* ruthenium monosilicide (RuSi) [Pm-3m], one-dimensional strain normal to (110), laterally clamped: RPBE (remark: not checked against measurements; in r2SCAN an instability sets in before the peak) ideal strength with lateral strains fixed at zero (first peak in true stress) 32.5 GPa, ε_eng at peak tensile stress 21 %